rev-vdW-DF2 predicts that La2 O6 W1 (Pmn2₁, No. 31) (-2.25% biaxial strain in the (001) plane) (remark: doubtful) has a hole effective mass mh* harmonically averaged over directions of 2.313 m₀.
r2SCAN+rVV10 predicts that VNbO5 (P4/nmm) (+1.5% uniaxial strain along [100], other dimensions held) has a hole effective mass mh* harmonically averaged over directions of 2.223 m₀.